DFT results

With PBE+D3(BJ), we obtain for Ge3Si3N8 (P-6) an electron effective mass m* of 0.41 m_0.
With DFT-PBEsol, we obtain for trigonal Ga3P2As (P3m1) (under +1.8% shear between [1-100] and [0001]) a calculated energy band gap of 1.13 eV.